{"compound": "VRu3", "space_group": "C2/m", "method": "r2SCAN", "mass per unit volume [g/cm^3]": 10.87, "E_coh [eV per atom]": 5.94, "Fermi-level density of states [per eV per atom]": 1.061}
{"compound": "Hf₄Mg₃N₈", "space_group": "R3̄m, No. 166", "method": "r2SCAN", "mass per unit volume [g/cm^3]": 8.29, "decomposition energy ΔE_d (compound minus competing phases) [meV per atom]": 277, "E_coh [eV per atom]": 5.95, "Fermi-level density of states [per eV per atom]": 0.25}
{"compound": "As₄NaO₁₂Tl", "space_group": "C2/m, No. 12", "method": "r²SCAN+rVV10", "mass per unit volume [g/cm^3]": 6.03, "decomposition energy ΔE_d (compound minus competing phases) [meV per atom]": -53, "E_coh [eV per atom]": 4.16}
{"compound": "LaNi3Ge3", "space_group": "C2/m", "method": "r2SCAN", "mass per unit volume [g/cm^3]": 7.82, "decomposition energy ΔE_d (compound minus competing phases) [meV per atom]": 46, "E_coh [eV per atom]": 4.75, "Fermi-level density of states [per eV per atom]": 0.52}
{"compound": "As₂CsRu₄Ti₂", "space_group": "I4/mmm, No. 139", "method": "r2SCAN", "mass per unit volume [g/cm^3]": 7.01, "decomposition energy ΔE_d (compound minus competing phases) [meV per atom]": 139, "E_coh [eV per atom]": 5.06, "Fermi-level density of states [per eV per atom]": 0.39}
{"compound": "AlB₃W₃", "space_group": "Cmcm, No. 63", "method": "r2SCAN", "mass per unit volume [g/cm^3]": 13.35, "decomposition energy ΔE_d (compound minus competing phases) [meV per atom]": 11, "E_coh [eV per atom]": 6.93, "Fermi-level density of states [per eV per atom]": 0.28}
{"compound": "N₂PoZr₂", "space_group": "P3̄m1, No. 164", "method": "r²SCAN+rVV10", "mass per unit volume [g/cm^3]": 8.06, "decomposition energy ΔE_d (compound minus competing phases) [meV per atom]": 64, "E_coh [eV per atom]": 6.37, "Fermi-level density of states [per eV per atom]": 0.17}
{"compound": "Be₃MgSe₃Te", "space_group": "Pmn2₁, No. 31", "method": "r2SCAN", "mass per unit volume [g/cm^3]": 4.18, "decomposition energy ΔE_d (compound minus competing phases) [meV per atom]": 54, "E_coh [eV per atom]": 3.79}
{"compound": "Ba2PdZn", "space_group": "R3m", "method": "r²SCAN+rVV10", "mass per unit volume [g/cm^3]": 5.00, "E_coh [eV per atom]": 3.07}
{"compound": "Bi₃ClINaO₃S", "space_group": "Pmma, No. 51", "method": "r²SCAN+rVV10", "mass per unit volume [g/cm^3]": 6.85, "decomposition energy ΔE_d (compound minus competing phases) [meV per atom]": 78, "E_coh [eV per atom]": 3.55, "Fermi-level density of states [per eV per atom]": 0.08}
{"compound": "Ba₄Cu₅O₁₄Pm₂Ta", "space_group": "P4/mbm, No. 127", "method": "r2SCAN", "mass per unit volume [g/cm^3]": 7.08, "decomposition energy ΔE_d (compound minus competing phases) [meV per atom]": -4, "Fermi-level density of states [per eV per atom]": 0.09}
{"compound": "CuMg2AlTe4", "space_group": "I-42m", "method": "r²SCAN+rVV10", "mass per unit volume [g/cm^3]": 4.48, "decomposition energy ΔE_d (compound minus competing phases) [meV per atom]": 26, "E_coh [eV per atom]": 3.38}
{"compound": "CN₃Ti₆", "space_group": "P2₁/m, No. 11", "method": "r2SCAN", "mass per unit volume [g/cm^3]": 5.09, "decomposition energy ΔE_d (compound minus competing phases) [meV per atom]": 108, "E_coh [eV per atom]": 6.40, "Fermi-level density of states [per eV per atom]": 0.40}
{"compound": "O₅SbV", "space_group": "P2₁2₁2₁, No. 19", "method": "r2SCAN", "mass per unit volume [g/cm^3]": 3.93, "decomposition energy ΔE_d (compound minus competing phases) [meV per atom]": -30, "E_coh [eV per atom]": 5.04}
{"compound": "GaNTa₂", "space_group": "P6₃/mmc, No. 194", "method": "r2SCAN", "mass per unit volume [g/cm^3]": 13.60, "decomposition energy ΔE_d (compound minus competing phases) [meV per atom]": 131, "E_coh [eV per atom]": 6.56, "Fermi-level density of states [per eV per atom]": 0.30}
{"compound": "MnPaSi", "space_group": "Pnma, No. 62", "method": "r2SCAN", "mass per unit volume [g/cm^3]": 9.63, "E_coh [eV per atom]": 5.23, "Fermi-level density of states [per eV per atom]": 0.651}
{"compound": "Au₂Ba₂Pt", "space_group": "Cmcm, No. 63", "method": "r2SCAN", "mass per unit volume [g/cm^3]": 9.69, "decomposition energy ΔE_d (compound minus competing phases) [meV per atom]": 44, "E_coh [eV per atom]": 4.12, "Fermi-level density of states [per eV per atom]": 0.29}
{"compound": "As₂BaSn", "space_group": "C2/c, No. 15", "method": "r2SCAN", "mass per unit volume [g/cm^3]": 5.27, "decomposition energy ΔE_d (compound minus competing phases) [meV per atom]": -3, "E_coh [eV per atom]": 3.54}
{"compound": "NaSi6N4", "space_group": "Cc", "method": "r2SCAN", "mass per unit volume [g/cm^3]": 2.70, "decomposition energy ΔE_d (compound minus competing phases) [meV per atom]": 57, "E_coh [eV per atom]": 5.20}
{"compound": "CPtScY₂", "space_group": "Cmcm, No. 63", "method": "r2SCAN", "mass per unit volume [g/cm^3]": 7.07, "decomposition energy ΔE_d (compound minus competing phases) [meV per atom]": 72, "E_coh [eV per atom]": 5.90, "Fermi-level density of states [per eV per atom]": 0.68}
{"compound": "HgZnSi2As4", "space_group": "I-4", "method": "r2SCAN", "mass per unit volume [g/cm^3]": 5.68, "decomposition energy ΔE_d (compound minus competing phases) [meV per atom]": 28, "E_coh [eV per atom]": 3.00}
{"compound": "BaCoO₂", "space_group": "Cmmm, No. 65", "method": "r²SCAN+U", "mass per unit volume [g/cm^3]": 6.13, "decomposition energy ΔE_d (compound minus competing phases) [meV per atom]": 94}
{"compound": "Al₃PSe₃", "space_group": "Pmm2, No. 25", "method": "r²SCAN+rVV10", "mass per unit volume [g/cm^3]": 3.54, "decomposition energy ΔE_d (compound minus competing phases) [meV per atom]": 10, "E_coh [eV per atom]": 4.18}
{"compound": "AgCsHg₂Si₂Te₆", "space_group": "P1̄, No. 2", "method": "r²SCAN+rVV10", "mass per unit volume [g/cm^3]": 5.69, "E_coh [eV per atom]": 2.82}
{"compound": "AsFe₄Ge", "space_group": "P6̄2m, No. 189", "method": "r2SCAN", "mass per unit volume [g/cm^3]": 6.47, "decomposition energy ΔE_d (compound minus competing phases) [meV per atom]": 130, "E_coh [eV per atom]": 4.19, "Fermi-level density of states [per eV per atom]": 0.50}
{"compound": "Mg9MnO10", "space_group": "Cmmm", "method": "r²SCAN+U", "mass per unit volume [g/cm^3]": 3.79, "decomposition energy ΔE_d (compound minus competing phases) [meV per atom]": 13}
{"compound": "orthorhombic perovskite GaLaO₃", "method": "r2SCAN", "mass per unit volume [g/cm^3]": 7.21, "decomposition energy ΔE_d (compound minus competing phases) [meV per atom]": -16, "E_coh [eV per atom]": 6.02, "measured": "density 7.208 g/cm³ (perovskite, from unit-cell volume)"}
{"compound": "MoN₈Sc₄Zr₃", "space_group": "R3̄m, No. 166", "method": "r2SCAN", "mass per unit volume [g/cm^3]": 6.00, "E_coh [eV per atom]": 6.72, "Fermi-level density of states [per eV per atom]": 0.23}
{"compound": "SnV2Br6", "space_group": "C2/m", "method": "r²SCAN+rVV10", "mass per unit volume [g/cm^3]": 4.44, "E_coh [eV per atom]": 3.52}
{"compound": "CdIn3GeN5", "space_group": "C2221", "method": "r2SCAN", "mass per unit volume [g/cm^3]": 6.84, "decomposition energy ΔE_d (compound minus competing phases) [meV per atom]": 23, "E_coh [eV per atom]": 3.69}
{"compound": "Hg₂O₇Ta₂", "space_group": "C2/c, No. 15", "method": "r2SCAN", "mass per unit volume [g/cm^3]": 10.12, "E_coh [eV per atom]": 5.46}
{"compound": "BiCrO₃", "space_group": "Pnma, No. 62", "method": "r²SCAN+U", "mass per unit volume [g/cm^3]": 8.80, "measured": "BiCrO3 (perovskite, C2/c): density 8.715 g/cm³ (from unit-cell volume)"}